DFT results

α-Al2O3 (R-3c), Mo on Al's site, charge +2, spin 1/2, about C1 symmetry, nucleus: Al with 6 O at 1.80 to 2.06 Å, 2.89 Å from the atom with the most spin by PBEsol on HSE06 geometries -> ²⁷Al quadrupolar coupling constant -3.14 MHz, integrated spin magnetization in the atom's Voronoi volume 0.006 electrons
aluminum nitride, defect pair of a Ti dopant on an Al site and a H interstitial (Ti_Al–H_i), charge -2, spin 1, about Cs symmetry, nucleus: Al with 4 N at 1.82 to 1.91 Å, 3.07 Å from the atom with the most spin, mean of 2 alike by DFT-HSE06 -> ²⁷Al quadrupolar coupling constant -4.49 MHz, η_EFG 0.25, integrated spin magnetization in the atom's Voronoi volume 0.009 electrons, spin-up minus spin-down s occupation in the atom's PAW sphere 0.002 electrons, atomic p spin population ρp (PAW sphere) 0.002 electrons, d-orbital spin population in the atom's PAW sphere 0.002 electrons
ferroelectric orthorhombic hafnia, defect pair of an Al dopant on a Hf site and a H interstitial (Al_Hf–H_i), charge +1, spin 1/2, about C1 symmetry, nucleus: Al with 5 O at 1.85 to 1.97 Å and 1 H at 2.12 Å, part of the defect, 2.47 Å from the atom with the most spin by DFT-HSE06 (remark: a lower, rearranged state exists; the electron may be partly the host's own) -> ²⁷Al quadrupolar coupling constant 5.51 MHz, η_EFG 0.10, integrated spin magnetization in the atom's Voronoi volume 0.000 electrons, spin-up minus spin-down s occupation in the atom's PAW sphere -0.001 electrons, atomic p spin population ρp (PAW sphere) -0.001 electrons
m-zirconium dioxide, defect pair of an Al dopant on a Zr site and an O vacancy (AlZr–VO), charge 0, spin 1/2, on the O site with 3 Zr at a mean 2.09 Å, about C1 symmetry, nucleus: Al with 5 O at 1.84 to 2.02 Å, part of the defect, 4.39 Å from the atom with the most spin by DD-PBE0 on HSE06 geometries -> ²⁷Al quadrupolar coupling constant 8.92 MHz, integrated spin magnetization in the atom's Voronoi volume 0.048 electrons
gallium(III) nitride, defect pair of an Al dopant on a Ga site and a Li dopant on a Ga site (AlGa–LiGa), charge -1, spin 1/2, about C1 symmetry, nucleus: Al with 4 N at 1.83 to 1.92 Å, part of the defect, 3.87 Å from the atom with the most spin by PBEsol on HSE06 geometries -> ²⁷Al quadrupolar coupling constant -5.98 MHz, integrated spin magnetization in the atom's Voronoi volume 0.000 electrons
tetragonal zirconium orthosilicate (I4_1/amd), Al dopant on a Si site (AlSi), charge 0, spin 1/2, about Cs symmetry, nucleus: Al with 4 O at 1.70 to 1.82 Å, part of the defect, 1.82 Å from the atom with the most spin by r²SCAN on HSE06 geometries (remark: a lower, rearranged state exists; the sign means little, as η is near 1) -> ²⁷Al quadrupolar coupling constant 12.0 MHz